Calculated properties

B2GP-PLYP-D3(BJ)//ωB97X-D3(BJ) run on gas-phase dissociative electron attachment e⁻ + SiH2F(NsBu2) → SiH2(NsBu2) + F⁻ (remark: not checked against measurements) finished: thermodynamic threshold (T = 0 K) = 3.27 eV
PBE0-D3(BJ)//ωB97X-D3(BJ) run on dissociative electron capture by gaseous (COF)₂ to give CFCFO + O⁻, parent molecule: oxalyl fluoride (remark: not checked against measurements; a ground state's spin is unsure) finished: thermodynamic threshold (T = 0 K) = 6.41 eV